At the DFT (r2SCAN) level, monoclinic SnMgK<sub>2</sub>O<sub>4</sub> [P2/m] shows a V/N of 13 Å³ per atom.
According to r2SCAN+D3, monoclinic ZrNI [P2<sub>1</sub>/m] has a V/N of 24 Å³ per atom.